DFT results

At the DFT-r2SCAN level, monoclinic Sc₂Fe₂Ga₂C (scandium iron gallium carbide) [C2/m] shows a Sc-site V_zz of 2.19 ×10²¹ V/m², a η_Q(Sc) of 0.76, an absolute value of the nuclear quadrupole coupling constant of scandium of 11.6 MHz, a highest Sc NQR frequency of 2.34 MHz, a Fe-site V_zz of -5.45 ×10²¹ V/m² and a η_Q(Fe) of 0.15.

According to r2SCAN+rVV10, rhombohedral CsTlPb₂Br₆ (cesium thallium lead bromide) [R3] has a Cs-site V_zz of 4.25 ×10²¹ V/m², a η_Q(Cs) of 0.00, an absolute value of the nuclear quadrupole coupling constant of cesium of 0.352 MHz, a highest Cs NQR frequency of 0.076 MHz, a Tl-site V_zz of 2.56 ×10²¹ V/m² and a η_Q(Tl) of 0.00.

At the DFT-r2SCAN level, TiNi4Rh [P6/mmm] shows a Ti-site V_zz of -1.20 ×10²¹ V/m², a η_Q(Ti) of 0.00, an absolute value of the nuclear quadrupole coupling constant of titanium of 7.16 MHz, a highest Ti NQR frequency of 1.53 MHz, a Ni-site V_zz of -1.02 ×10²¹ V/m² and a η_Q(Ni) of 0.00.

At the DFT-r2SCAN level, tetragonal Ba₂Au₄Ge₃Bi [P4̄m2] shows a Ba-site V_zz of 2.89 ×10²¹ V/m², a η_Q(Ba) of 0.43, an absolute value of the nuclear quadrupole coupling constant of barium of 16.5 MHz, a highest Ba NQR frequency of 8.49 MHz, a Bi-site V_zz of -35.9 ×10²¹ V/m² and a η_Q(Bi) of 0.00.

At the r2SCAN+U level, rhombohedral RbPb₂PuO₆ (rubidium lead plutonium oxide) [R3] shows a Rb-site V_zz of 3.95 ×10²¹ V/m², a η_Q(Rb) of 0.00, an absolute value of the nuclear quadrupole coupling constant of rubidium of 12.8 MHz and a highest Rb NQR frequency of 6.38 MHz.

According to DFT-r2SCAN, rhombohedral Ca-Ru-Rh-Ga compound CaRuRh₂Ga₄ [R3̄m] has a Ca-site V_zz of -0.27 ×10²¹ V/m², a η_Q(Ca) of 0.00, an absolute value of the nuclear quadrupole coupling constant of calcium of 0.270 MHz, a highest Ca NQR frequency of 0.058 MHz, a Ru-site V_zz of -2.64 ×10²¹ V/m² and a η_Q(Ru) of 0.00.

According to DFT-r2SCAN, hexagonal SrRh₆SiP₃ [P6̄m2] has a Sr-site V_zz of -2.35 ×10²¹ V/m², a η_Q(Sr) of 0.00, an absolute value of the nuclear quadrupole coupling constant of strontium of 17.3 MHz, a highest Sr NQR frequency of 2.89 MHz, a Si-site V_zz of -0.23 ×10²¹ V/m² and a η_Q(Si) of 0.00.

At the DFT-r2SCAN level, Mo4AlGeC2 [P-6m2] shows an Al-site V_zz of -4.22 ×10²¹ V/m², a η_Q(Al) of 0.00, an absolute value of the nuclear quadrupole coupling constant of aluminum of 15.0 MHz, a highest Al NQR frequency of 4.49 MHz, a Ge-site V_zz of -14.6 ×10²¹ V/m² and a η_Q(Ge) of 0.00.

According to DFT-r2SCAN, tetragonal Pt-Al-Sn compound Pt₅AlSn [P4/mmm] has an Al-site V_zz of -0.53 ×10²¹ V/m², a η_Q(Al) of 0.00, an absolute value of the nuclear quadrupole coupling constant of aluminum of 1.87 MHz, a highest Al NQR frequency of 0.562 MHz, a Sn-site V_zz of -7.45 ×10²¹ V/m² and a η_Q(Sn) of 0.00.

At the DFT-r2SCAN level, CoPdSn4 [P4/mmm] shows a Co-site V_zz of -0.65 ×10²¹ V/m², a η_Q(Co) of 0.00, an absolute value of the nuclear quadrupole coupling constant of cobalt of 6.63 MHz, a highest Co NQR frequency of 1.42 MHz, a Sn-site V_zz of -6.24 ×10²¹ V/m² and a η_Q(Sn) of 0.96.

At the DFT-r2SCAN level, monoclinic Mg-Au-Ga compound Mg₈Au₂Ga [C2/m] shows a Ga-site V_zz of -3.64 ×10²¹ V/m², a η_Q(Ga) of 0.52, an absolute value of the nuclear quadrupole coupling constant of gallium of 15.1 MHz and a highest Ga NQR frequency of 7.87 MHz.

According to r2SCAN+rVV10, C7H5ClN4 [P-1] has a Cl-site V_zz of 34.8 ×10²¹ V/m², a η_Q(Cl) of 0.14, an absolute value of the nuclear quadrupole coupling constant of chlorine of 68.8 MHz and a highest Cl NQR frequency of 34.5 MHz.

According to DFT-r2SCAN, ScIrGa2 [Cmcm] has a Sc-site V_zz of -4.37 ×10²¹ V/m², a η_Q(Sc) of 0.74, an absolute value of the nuclear quadrupole coupling constant of scandium of 23.2 MHz, a highest Sc NQR frequency of 4.69 MHz, a Ga-site V_zz of 4.98 ×10²¹ V/m² and a η_Q(Ga) of 0.09.

According to r2SCAN+rVV10, triclinic Li₂C₂N₈·2H₂O [P1̄] has a Li-site V_zz of 0.034 ×10²¹ V/m², a η_Q(Li) of 0.51, an absolute value of the nuclear quadrupole coupling constant of lithium of 0.033 MHz, a highest Li NQR frequency of 0.017 MHz, a C-site V_zz of -1.06 ×10²¹ V/m² and a η_Q(C) of 0.97.

According to r2SCAN+rVV10, monoclinic C₄H₆Cl₄N₂Zr [P2₁/c] has a Zr-site V_zz of 3.09 ×10²¹ V/m², a η_Q(Zr) of 0.80, an absolute value of the nuclear quadrupole coupling constant of zirconium of 13.1 MHz and a highest Zr NQR frequency of 3.60 MHz.

According to DFT-r2SCAN, monoclinic Ca₂CeTaN₄ (calcium cerium tantalum nitride) [P2/m] has a Ta-site V_zz of -25.9 ×10²¹ V/m², a η_Q(Ta) of 0.11, an absolute value of the nuclear quadrupole coupling constant of tantalum of 1989 MHz and a highest Ta NQR frequency of 426 MHz.

According to r2SCAN+U+rVV10, monoclinic CaMnI₄ (calcium manganese iodide) [C2/m] has a Ca-site V_zz of -0.50 ×10²¹ V/m², a η_Q(Ca) of 0.72, an absolute value of the nuclear quadrupole coupling constant of calcium of 0.497 MHz, a highest Ca NQR frequency of 0.101 MHz, a Mn-site V_zz of 0.53 ×10²¹ V/m² and a η_Q(Mn) of 0.84.

At the DFT-r2SCAN level, cubic Sc-Fe-Co compound ScFeCo₄ [F4̄3m] shows a Sc-site V_zz of 0.00 ×10²¹ V/m², a Fe-site V_zz of 0.00 ×10²¹ V/m², a Co-site V_zz of -5.87 ×10²¹ V/m², a η_Q(Co) of 0.00, an absolute value of the nuclear quadrupole coupling constant of cobalt of 59.7 MHz and a highest Co NQR frequency of 12.8 MHz.

According to DFT-r2SCAN, tetragonal Sc-Ir-Sn compound Sc₅Ir₄Sn [P4/mmm] has a Sn-site V_zz of -18.0 ×10²¹ V/m² and a η_Q(Sn) of 0.00.

According to DFT-r2SCAN, tetragonal YCo₂Sb₂ (yttrium cobalt antimonide) [I4/mmm] has a Sb-site V_zz of 18.3 ×10²¹ V/m², a η_Q(Sb) of 0.00, an absolute value of the nuclear quadrupole coupling constant of antimony of 240 MHz and a highest Sb NQR frequency of 72.1 MHz.

According to DFT-r2SCAN, Er5Si3C [P63/mcm] has a Si-site V_zz of 3.92 ×10²¹ V/m², a η_Q(Si) of 0.24, a C-site V_zz of -1.18 ×10²¹ V/m² and a η_Q(C) of 0.00.

At the r2SCAN+rVV10 level, orthorhombic SnP₂O₆ [Pbca] shows a Sn-site V_zz of -19.0 ×10²¹ V/m² and a η_Q(Sn) of 0.17.

At the DFT-r2SCAN level, tetragonal Ba₂MgO₂Cl₂ [I4/mmm] shows a Cl-site V_zz of 1.94 ×10²¹ V/m², a η_Q(Cl) of 0.00, an absolute value of the nuclear quadrupole coupling constant of chlorine of 3.83 MHz and a highest Cl NQR frequency of 1.91 MHz.

At the DFT-r2SCAN level, monoclinic Ca-Ni-Zn compound Ca₂NiZn₂ [C2/m] shows a Ni-site V_zz of -1.15 ×10²¹ V/m², a η_Q(Ni) of 0.12, an absolute value of the nuclear quadrupole coupling constant of nickel of 4.49 MHz and a highest Ni NQR frequency of 2.25 MHz.